Calculated properties

Compound; Space group; Case; Theory; Remark; Result
Sc3Fe2Au; P4/mmm; -; HSE06; -; calculated band-gap energy 0.00 eV
Re-Pt-Cu compound Re3Pt12Cu; P4/mmm, no. 123; -; HSE06; -; formation enthalpy 0.01 eV atom⁻¹
Au2SnSb2; R-3m; -1.5% biaxial strain in the (0001) plane; MACE-MPA-0 (machine-learned potential); -; atomic volume 24.8 A^3/atom
pyrochlore indium germanate; -; -; PBEsol; -; formation enthalpy -1.75 eV atom⁻¹
Ga2ScB2N5; R3m, no. 160; -; HSE06; -; "calculated minimum direct band gap 3.575 eV; median of the optical transition energies 9.086 eV"
W3VSe8; P-6m2; -; BEEF-vdW; -; "DOS within ~0.4 eV of EF 0.172 states/eV per atom; spin polarization ratio near the Fermi energy -22.47 %; largest single-site spin moment (m_max) 0.931 Bohr magnetons"
Ca-Co-Pt compound Ca2CoPt3; R-3m, no. 166; -; PBEsol+SOC; not the ground state; calculated band-gap energy 0.00 eV
Ag6BiPO8; R3, no. 146; -; LDA; doubtful: it includes the strain energy of another functional's geometry; formation enthalpy -0.81 eV atom⁻¹